Calculations on D0c AlPt3 with HLE17 yield an average DOS within approximately ±0.4 eV of the Fermi level of 0.532 states/eV per atom.
With r²SCAN, we obtain for Cd2AgLi3Ge2Se6Te2 [P1] an effective mass of electrons of 0.17 m_e.
Calculations on a sheet of Fe2Te [P-3m1] (2 layers) with LDA yield a cleaving energy of 0.35 J/m2.
Calculations on an indium substitutional on zirconium (In_Zr) (15-fold site) in Mn5Si3-type Zr5Si3 (1 of 20 replaced) with r²SCAN yield a substitution energy of 1.95 eV.
With r²SCAN+SOC, we obtain for W substituting for Ti in ZrTiPd2Cu2Al2 [P-4m2] (1 in 4) (remark: doubtful: it includes the strain energy of another functional's geometry) a substitution energy of 2.38 eV.
Calculations on a neutral sulfur monovacancy (V_S) (site 2 of 2) in Ga2ZnS2Te2 [P1] (35-atom supercell, elemental reference states) with HSE06 (remark: doubtful: it includes the strain energy of another functional's geometry) yield an E_form of 2.74 eV.
Calculations on a HgZrS2(11-20) slab [R-3m] (3.6 Å thick film) with r²SCAN yield a surface formation energy of 0.45 J/m2.
Calculations on an arsenic substitutional on silicon (As_Si) (8-fold site) in Pd6BaSi4 [P-6m2] (1 of 12 replaced) with r²SCAN yield a substitution energy of 0.29 eV.